formula & symmetry & system & method & result \\
\hline
Ti3Cu4Al2 (11-20) surface & No. 164 & 4.2 Å film & PBEsol+DMFT & maximum PM-phase persistent d-shell moment 0.651 μ_B; max. instantaneous d moment 1.777 μ_B; quasiparticle mass renormalization 1.408 \\
LiNbO2 & R3m & (11-20) surface, 7.2 Å film & HSE06 & IP 3.44 eV \\